With a mean-field microkinetic model on RPBE//rev-vdW-DF2 (worse than guessing on published processes), we obtain for the Ru(acac)3/O3 thermal ALD process for Ru on Ru(10-15) (doses: 10 Pa for 2 s then 100 Pa for 10 s, with 5 s purges, acac: acetylacetonate) (remark: this model missed its lab check; every site acts as a step edge in the model; the precursor already loosens a ligand as it lands; the model has no sink for the precursor's carbon, so any that stays limits growth; saturation is unsure, as dense layers rebuild the surface; etching; that may be false, as this functional puts deposition too far uphill; etching may be this functional's error) a net Ru deposition per ALD cycle at 300 °C of -170 atoms/nm². With r2SCAN meta-GGA, we obtain for an interstitial hydrogen atom (H_i) in alpha-quartz silica (P3_221) (charge +1, C1 symmetry, local vibrational mode: the highest of 2, mainly a stretch of O-H) (remark: may depend on the cell's size and k-points) a kinetic energy distribution (KED) fraction for the H atom in the defect of 0.94, a normalized kinetic energy distribution (KED) weight in the mode for a neighboring O atom 1.00 Å away from the defect's H of 0.06 and a vibration angle of the defect's H atom with respect to the c-axis of 85 °.